DFT results

formula; case; method; remark; nuclear quadrupole coupling constant C_Q of ¹⁷O [MHz]
a-InGaZnO4 obtained at a quenching rate of 3 K ps⁻¹; "O atom (bonded to 1 Ga and 3 Zn; 3.02 Å from the defect) at interstitial H (charge -1; as a hydroxyl; nearest metals Ga at 2.4 Å, Zn at 2.5 Å, Ga at 2.5 Å, Zn at 2.7 Å and Zn at 2.8 Å)"; LAK on r2SCAN geometries; "such values missed their lab check; a learned potential made the glass; it may ionize in a larger cell; metals trap two of the electrons, and in HSE06 such forms are almost never as stable as charge +1; includes a lasting rearrangement of the glass"; -1.71